- Cu1 In1 S1 Se1(110) surface (Cc, No. 9), outermost layer Cu, subsurface S, from the bulk band edges: r2SCAN valence band maximum below the vacuum level 5.2 eV
- Ba1 P3 Pt2 (P2₁/c, No. 14), neutral Pt vacancy (V_{Pt}), 2b site (0.5, 0, 0), under Pt-rich conditions: r2SCAN unrelaxed formation energy E_f 2.11 eV, change in total magnetic moment 0.0 μB